First-principles data

Q: What does r2SCAN and r2SCAN+rVV10 give for beta-K2SO4-type Cs2ZnCl4?
A: The total (electronic + ionic) dielectric constant is 7.

Q: What does r2SCAN give for Ba7Hf(BO3)6 (R-3)?
A: The total (electronic + ionic) dielectric constant is 12.

Task: estimate the r2SCAN result for cubic HgF2.
Answer: total (electronic + ionic) dielectric constant 11

Task: estimate the r2SCAN result for natisite-type Na2TiGeO5.
Answer: total (electronic + ionic) dielectric constant 11

Q: What does r2SCAN+rVV10 and PBEsol+U give for FeIn2TeSe3 (P1)?
A: The total (electronic + ionic) dielectric constant is 12.

Task: estimate the r2SCAN and r2SCAN+rVV10 result for C6H12MgO14P2 (P-1).
Answer: total (electronic + ionic) dielectric constant 4

Task: estimate the r2SCAN result for double perovskite Ba2ZnMoO6.
Answer: total (electronic + ionic) dielectric constant 39

Task: estimate the r2SCAN+rVV10 and HSE06 result for CsCuUSe3 (Cmcm).
Answer: total (electronic + ionic) dielectric constant 11

Task: estimate the r2SCAN+U and HSE06 result for Sr2NbMoO6 (C2/m).
Answer: total (electronic + ionic) dielectric constant 22

Q: What does r2SCAN give for MgS2 (Pa-3)?
A: The total (electronic + ionic) dielectric constant is 9.

Q: What does r2SCAN give for BaAl2GeS6 (P1)?
A: The total (electronic + ionic) dielectric constant is 13.

Task: estimate the r2SCAN and r2SCAN+rVV10 result for ordered CdTe0.5S0.5 (R3m).
Answer: total (electronic + ionic) dielectric constant 10